DFT results

formula & space group & system & functional & result \\
\hline
Cs$_2$AlH$_5$ & No. 123 & - & HSE & computed band gap 3.16 eV \\
Ru5Ir & P4/mmm & - & PBEsol+DMFT & computed band gap 0.00 eV \\
ordered Mg$_{0.5}$Hg$_{0.25}$Zn$_{0.25}$Te & No. 8 & - & vdW-DF-cx & formation energy -0.52 eV per atom \\
C$_2$H$_4$O$_2$SSe & No. 7 & -1% [010] uniaxial strain & rVV10 & hole mass (harmonic mean over directions) 1.544 m_e; energy relative to the unstrained cell 0.079 meV/atom; uniaxial stress, positive in tension -0.231 GPa \\